Calculated properties

crystal & space group & case & method & result \\
\hline
GeO$_4$Si & No. 82 & +2.25% (001) biaxial strain, out-of-plane dimension fixed & GGA-PBE & mean distance to the nearest neighbour 1.658 Å; shortest distance from Ge to its first shell of neighbours 1.756 Å; longest distance from Ge to its first shell of neighbours 1.756 Å \\
N$_2$NbTi & No. 123 & [110]–[001] shear strain: +3% & GGA-PBEsol & mean distance to the nearest neighbour 2.147 Å; shortest distance from Ti to its first shell of neighbours 2.147 Å; longest distance from Ti to its first shell of neighbours 2.155 Å \\
CuI$_6$Zn$_2$ & - & atomically thin sheet & GGA-PBE & mean distance to the nearest neighbour 2.665 Å; height between the outermost atoms 3.968 Å; lattice constant a 3.919 Å; lattice constant b 24.73 Å; mean distance from the Zn site to its 6 nearest neighbours 2.973 Å \\
AsMnO$_3$ & No. 107 & with the lattice vectors of SbMnO$_3$ & rev-vdW-DF2 & mean distance to the nearest neighbour 1.899 Å; mean distance from the As site to its 4 nearest neighbours 2.122 Å \\
SnPtS4 & - & sheet, on the lattice of SnPtSe4 & GGA-PBEsol & mean distance to the nearest neighbour 2.442 Å; height between the outermost atoms 2.648 Å; mean distance from the S site to its 3 nearest neighbours 2.515 Å \\
HfZr2SnO8 & P-4m2 & on the lattice of HfZr2TiO8 & GGA-PBEsol & mean distance to the nearest neighbour 2.045 Å; mean distance from the Sn site to its 4 nearest neighbours 2.046 Å \\
AuCdPb8 & C222 & on the lattice of AuCdIn8 & GGA-PBEsol & mean distance to the nearest neighbour 2.840 Å; mean distance from the Pb site to its 4 nearest neighbours 2.948 Å \\
InS & No. 12 & with the lattice vectors of InSe & PBE+D3(BJ) & mean distance to the nearest neighbour 2.585 Å; mean distance from the S site to its 3 nearest neighbours 2.614 Å \\